Computed values

P at the Σ9 (111)/(-1-15)[1-10] asymmetric tilt grain boundary in fcc Cu, one solute atom per 1.00 nm² by DFT-PBEsol (remark: only its sign in r2SCAN was checked against measurements) => solute-induced change in the work of separation per solute atom in the Rice-Wang model, lowest-energy site on either fracture surface (negative = embrittling) -0.66 eV
the gas-phase protolysis HfH(CH3O)3 + H2 → HfH2(CH3O)2 + CH3OH by PW6B95-D3(BJ)//ωB97X-D3(BJ) (remark: the same calculation in ωB97M-V missed its lab check on transition metals' reaction enthalpies) => enthalpy of reaction at 298 K 178.4 kJ mol⁻¹
bare RuAl(110), F atom (bonded to Ta; F-Ta 1.88 Å) of intact adsorbed TaF5, coverage 1.00 per nm² by RPBE ΔSCF on r2SCAN+rVV10 geometries (remark: not checked against measurements; a charge-transfer final state, so the main line may lie higher) => ΔE_B(F 1s) + Φ(adsorbate-free surface), relative to the average over 5 F bonded to Ta in gaseous TaF5 -4.26 eV
gas-phase reaction MoH2Cp2 + cyclo[CH2SiH2CH2SiH2] → MoH(CH2SiH2CH2SiH3)Cp2, second reactant: a molecular model of a carbosilane ring of two Si; surface modeled: a low-k organosilicate by r2SCAN-D4//ωB97X-D3(BJ) (remark: not checked against measurements) => enthalpy of reaction at 298 K -18.5 kJ mol⁻¹